Calculated properties

| crystal | symmetry | system | functional | change of the net moment by a vacancy [μB] |
|---|---|---|---|---|
| NaNbO2 | P-6m2 | V(Na)^{×} center | r2SCAN | 0.00 |